| Compound | Symmetry | Theory | Calculated band gap [eV] |
|---|---|---|---|
| MoGeAs | Cm | HSE06 | 0.0 |